We ran DFT (LDA) on wurtzite GaN with Sc on 50% of the cation sites, with the dopants filling adjacent basal planes in turn (stress-free, Ga24Sc24N48 cell, single domain) (remark: not checked against measurements) and found that its e33 is 1.30 C m⁻², its e31 is -0.42 C m⁻², its e15 is -0.33 C m⁻² and its e31,f is -1.10 C m⁻². We ran DFT (r2SCAN) on wurtzite-type AlN with indium substituted on 33.3% of the cation sites (no applied stress, one SQS realization with cell contents Al32In16N48, uniformly poled (one domain)) (remark: not checked against measurements) and found that its e33 is 1.26 C m⁻², its e31 is -0.57 C m⁻², its e15 is -0.37 C m⁻² and its e31,f is -0.96 C m⁻². We ran DFT (r2SCAN) on wurtzite AlN with Ca on 4.17% of the cation sites and O on 4.17% of the anion sites (no applied stress, one SQS realization with cell contents Al46Ca2N46O2, uniformly poled (one domain)) (remark: not checked against measurements) and found that its e33 is 1.55 C m⁻², its e31 is -0.60 C m⁻², its e15 is -0.32 C m⁻² and its e31,f is -1.08 C m⁻². When Be-Ge co-doped wurtzite AlN with 16.7% Be and 16.7% Ge on the cation sites (no applied stress, one SQS realization with cell contents Al32Be8Ge8N48, uniformly poled (one domain)) is calculated with DFT (r2SCAN) (remark: not checked against measurements), the e33 is 1.10 C m⁻², the e31 is -0.40 C m⁻², the e15 is -0.20 C m⁻² and the e31,f is -0.67 C m⁻². We ran DFT (LDA) on Zn-Ti co-doped wurtzite AlN with 8.33% Zn and 8.33% Ti on the cation sites ((0001)-oriented film at -3% biaxial strain, single Al40Zn4Ti4N48 special quasirandom structure, monodomain) (remark: not checked against measurements) and found that its e33 is 1.22 C m⁻², its e31 is -0.81 C m⁻², its e15 is -0.52 C m⁻² and its e31,f is -1.20 C m⁻². When polar orthorhombic (Pca21) ZrO2 with Ce on 6.25% of the cation sites, with the dopants filling adjacent cation planes in turn, normal to the polar phase's b axis (stress-free, Zr30Ce2O64 cell, single domain, axis 1 the long one and 3 along the polarization as counted from fluorite) is calculated with DFT-PBEsol (remark: not checked against measurements), the e33 is -1.76 C m⁻², the e31 is -1.52 C m⁻², the e32 is -1.82 C m⁻², the e15 is -0.22 C m⁻² and the e24 is 0.77 C m⁻². We ran DFT (LDA) on polar orthorhombic (Pca21) Hf0.5Zr0.5O2 with Ba on 6.25% of the cation sites and compensating vacancies on 3.12% of the O sites ((111) film at -2% biaxial strain, one quasi-random Hf15Zr15Ba2O62 cell, single domain, axis 1 the long one and 3 along the polarization as counted from fluorite) (remark: not checked against measurements) and found that its e33 is -2.71 C m⁻², its e31 is -1.20 C m⁻², its e32 is -2.39 C m⁻², its e15 is -0.22 C m⁻² and its e24 is 0.55 C m⁻². We ran DFT (LDA) on Ge-doped polar orthorhombic ZrO2 (Pca2₁) with Ge on 6.25% of cation sites (single-domain (111) epitaxial film at 0% in-plane biaxial strain, single Zr30Ge2O64 SQS, 1 ∥ long axis, 3 ∥ polarization defined relative to the fluorite phase) (remark: not checked against measurements) and found that its e33 is -2.06 C m⁻², its e31 is -1.73 C m⁻², its e32 is -2.06 C m⁻², its e15 is -0.27 C m⁻² and its e24 is 0.96 C m⁻². When wurtzite Al0.67Sc0.33N with Mg on 4.17% of the cation sites and O on 4.17% of the anion sites (no applied stress, one SQS realization with cell contents Al30Sc16Mg2N46O2, uniformly poled (one domain)) is calculated with DFT (r2SCAN) (remark: not checked against measurements), the e33 is 2.73 C m⁻², the e31 is -0.77 C m⁻², the e15 is -0.22 C m⁻² and the e31,f is -2.65 C m⁻². When wurtzite-type AlN with antimony substituted on 4.17% of the cation sites (no applied stress, one SQS realization with cell contents Al46Sb2N48, uniformly poled (one domain)) is calculated with r²SCAN+rVV10 (remark: not checked against measurements), the e33 is 1.07 C m⁻², the e31 is -0.49 C m⁻², the e15 is -0.18 C m⁻² and the e31,f is -0.80 C m⁻². When wurtzite-type GaN with gadolinium substituted on 8.33% of the cation sites ((0001)-oriented film at +3% biaxial strain, single Ga44Gd4N48 special quasirandom structure, monodomain) is calculated with r²SCAN+rVV10 (remark: not checked against measurements), the e33 is 1.47 C m⁻², the e31 is -0.23 C m⁻², the e15 is -0.14 C m⁻² and the e31,f is -0.70 C m⁻². We ran DFT-PBEsol on polar orthorhombic (Pca21) ZrO2 with Ba on 6.25% of the cation sites and compensating vacancies on 3.12% of the O sites (single-domain (111) epitaxial film at +2% in-plane biaxial strain, single Zr30Ba2O62 SQS, 1 ∥ long axis, 3 ∥ polarization defined relative to the fluorite phase) (remark: not checked against measurements; the polar phase is strongly distorted) and found that its e33 is -1.97 C m⁻², its e31 is -1.48 C m⁻², its e32 is -2.18 C m⁻², its e15 is -0.25 C m⁻² and its e24 is 0.41 C m⁻². We ran DFT-PBEsol on polar orthorhombic (Pca21) Hf0.5Zr0.5O2 with Ba on 3.12% of the cation sites and compensating vacancies on 1.56% of the O sites (single-domain (111) epitaxial film at -3% in-plane biaxial strain, single Zr16Hf15BaO63 SQS, 1 ∥ long axis, 3 ∥ polarization defined relative to the fluorite phase) (remark: not checked against measurements) and found that its e33 is -2.56 C m⁻², its e31 is -1.20 C m⁻², its e32 is -2.23 C m⁻², its e15 is -0.13 C m⁻² and its e24 is 0.76 C m⁻². We ran DFT (r2SCAN) on C-doped polar orthorhombic Hf0.5Zr0.5O2 (Pca2₁) with C on 3.12% of cation sites (at zero stress, single quasirandom Zr16Hf15CO64 supercell without domain walls, tensor axes: 1 long axis, 3 along P (P = 0 in fluorite)) (remark: not checked against measurements) and found that its e33 is -1.04 C m⁻², its e31 is -1.70 C m⁻², its e32 is -1.44 C m⁻², its e15 is -0.29 C m⁻² and its e24 is 0.54 C m⁻². When Zn-Si co-doped wurtzite Al0.67Sc0.33N with 8.33% Zn and 8.33% Si on the cation sites (no applied stress, one SQS realization with cell contents Al24Sc16Si4Zn4N48, uniformly poled (one domain)) is calculated with DFT-PBEsol (remark: not checked against measurements), the e33 is 2.69 C m⁻², the e31 is -0.74 C m⁻², the e15 is -0.28 C m⁻² and the e31,f is -2.63 C m⁻². We ran DFT (LDA) on Mg-Si co-doped wurtzite GaN with 8.33% Mg and 8.33% Si on the cation sites ((0001)-oriented film at -2% biaxial strain, single Ga40Mg4Si4N48 special quasirandom structure, monodomain) (remark: not checked against measurements) and found that its e33 is 0.62 C m⁻², its e31 is -0.67 C m⁻², its e15 is -0.45 C m⁻² and its e31,f is -0.83 C m⁻².